1. Hf2ZrIn2N2 (space group R-3m), (0001) surface, slab: large: RPBE H adsorption energy (RPBE) 0.17 eV
2. Zn2CuNi (space group Fm-3m), (110) slab, slab: large: RPBE (remark: relaxed again to a volume 8% larger than its try's) H adsorption energy (RPBE) -0.14 eV, adsorption energy of CH3 calculated with the RPBE functional 1.12 eV, relative adsorption energy Ead(H) − Ead(CH3) at the RPBE level -1.26 eV
3. ZnPt2Mg (space group I4/mmm), (112) slab: RPBE H adsorption energy (RPBE) -0.44 eV, adsorption energy of OH calculated with the RPBE functional -0.15 eV, relative adsorption energy Ead(H) − Ead(OH) at the RPBE level -0.28 eV
4. Heusler ScCu2Ga (space group Fm-3m), (111) surface: RPBE H adsorption energy (RPBE) -0.44 eV, adsorption energy of CH3 calculated with the RPBE functional 0.37 eV, relative adsorption energy Ead(H) − Ead(CH3) at the RPBE level -0.82 eV
5. W2As3 (space group C2/m), (100) surface: RPBE H adsorption energy (RPBE) 0.21 eV, adsorption energy of OH calculated with the RPBE functional 0.26 eV, relative adsorption energy Ead(H) − Ead(OH) at the RPBE level -0.05 eV
6. AlCo2Nd (space group R-3m), (0001) slab: RPBE H adsorption energy (RPBE) -0.58 eV, N adsorption energy (RPBE) -1.55 eV, difference in energy of adsorption (H minus N) at the GGA-RPBE level 0.98 eV
7. Sn3Ni4Sb (space group Pmm2): RPBE H adsorption energy (RPBE) -0.42 eV
8. hafnium digermanide (HfGe2) (space group I41/amd), (116) slab: RPBE H adsorption energy (RPBE) -0.02 eV
9. Ru2Eu3H10 (space group P-4m2), (101) slab: RPBE H adsorption energy (RPBE) -0.98 eV
10. Ni9Co (space group P21), (001) slab: RPBE H adsorption energy (RPBE) -0.40 eV, adsorption energy of OH calculated with the RPBE functional -0.13 eV, relative adsorption energy Ead(H) − Ead(OH) at the RPBE level -0.27 eV
11. CoNi2Si6 (space group P-3m1), (0001) surface: RPBE H adsorption energy (RPBE) 0.18 eV, S adsorption energy (RPBE) -0.35 eV, difference in energy of adsorption (H minus S) at the GGA-RPBE level 0.53 eV
12. Zr2Hf2O (space group P4/mmm), (100) slab: RPBE H adsorption energy (RPBE) -0.73 eV
13. D022 NbAl3 (space group I4/mmm), (112) surface: RPBE H adsorption energy (RPBE) -0.40 eV
14. PtCu7 (space group Fm-3m), (111) surface: RPBE H adsorption energy (RPBE) -0.32 eV
15. FeLaSi (space group P4/nmm), (001) slab: RPBE H adsorption energy (RPBE) -0.19 eV, adsorption energy of CH3 calculated with the RPBE functional 0.81 eV, relative adsorption energy Ead(H) − Ead(CH3) at the RPBE level -1.00 eV
16. Ru2ThB2 (space group Fddd), (111) slab, slab: large: RPBE H adsorption energy (RPBE) -0.71 eV, N adsorption energy (RPBE) -1.43 eV, difference in energy of adsorption (H minus N) at the GGA-RPBE level 0.71 eV